First-principles data

formula; space group; method; remark; result
LaY₃; Cmmm, #65; DFT (r2SCAN); metallic, and in good metals electrons carry most of the heat; "K/μ 1.36; longitudinal wave velocity 3.41 km/s; shear wave velocity 2.08 km/s; average sound speed v_avg 2.29 km/s; Debye characteristic temperature 210 K; amorphous limit of the lattice thermal conductivity 0.40 W/m-K"
CrNi₂Pd₆; Fmmm, #69; DFT (r2SCAN); -; net magnetization 0.07 μB per atom
BiSb3; R-3m; r2SCAN+rVV10; -; N(EF) with SOC 0.10 per eV per atom
Cu₂In₇Sr₃; R3̄m, #166; DFT (r2SCAN); -; "number of 3d electrons per copper atom in filled states 9.8; occupied Cu 3d band centre relative to EF -3.07 eV; number of 5s electrons per indium atom in filled states 1.2; occupied In 5s band centre relative to EF -5.47 eV; number of 5p electrons per indium atom in filled states 2.5; occupied In 5p band centre relative to EF -2.67 eV"
Ba₃Ga₂Ge₄O₁₄; P321, #150; DFT (r2SCAN); -; "mean Bader basin volume V_Bader of Ba 23.7 Å3; mean Bader basin volume V_Bader of Ga 9.0 Å3; mean Bader basin volume V_Bader of Ge 7.2 Å3; mean Bader basin volume V_Bader of O 14.6 Å3"
Fe₃Ta₂V; R3̄m, #166; DFT (r2SCAN); -; V/N 13.7 Å³/atom
Ag₂F₆SrZn; P2₁/c, #14; DFT (r2SCAN); -; "NN Zn–F separation 2.00 angstrom; NN Sr–F separation 2.38 angstrom; NN Ag–F separation 2.40 angstrom"
Cl₆Cs₂LiMn; C2/m, #12; r2SCAN+U+rVV10; -; magnetisation μ0M 0.18 T